Simulation summary

According to PBEsol on r2SCAN geometries, B substituting for W in amorphous W39Si23N38 (mean value over the sites sampled) (remark: not checked against measurements; a learned potential made the glass; some hops differ from the host atom's; only 1 site gave a value; sites were chosen for an easy hop of the host's atom) has an impurity–vacancy binding energy with a neighboring V_W (positive values mean attraction) of 0.10 eV and a ΔE_a vs W self-diffusion, vacancy hop (barrier difference − binding) of -0.25 eV.

According to RPBE on r2SCAN geometries, Pt substituting for W in amorphous Ta40W35Si25 (mean value over the sites sampled) (remark: not checked against measurements; a learned potential made the glass; only 1 site gave a value; sites were chosen for an easy hop of the host's atom) has an impurity–vacancy binding energy with a neighboring V_W (positive values mean attraction) of 0.28 eV, an energy barrier for hopping into an adjacent W vacancy of 2.29 eV and a ΔE_a vs W self-diffusion, vacancy hop (barrier difference − binding) of -0.57 eV.